Calculations on a surface Ta atom (bonded to 3 N, and to 2 C and O of the adsorbate; level with the adsorbate-free surface's top heavy atom; one of 2 alike) beside reacted hexafluoroacetylacetone (enol) (split into C5HF6O2 (on Ta) and H (on Ta)) on bare θ-TaN(0001), ending in Ta (at a coverage of 1.12/nm²) with r2SCAN+rVV10 (remark: the surface is metastable, as it has a lower form; other products may be lower) yield a smallest bond length d(Ta–N) of 2.22 Å, a longest Ta–N bond of 2.26 Å, a shortest Ta–C bond length to the adsorbate of 2.13 Å, a d_max(Ta–C) to the adsorbate of 2.46 Å and a distance from surface Ta to the bonded O atom of the adsorbate of 2.25 Å.